Task: estimate the r2SCAN+U+rVV10 result for CuNb₃O₈ (space group #11).
Answer: shear modulus 20 GPa and Young's modulus 50 GPa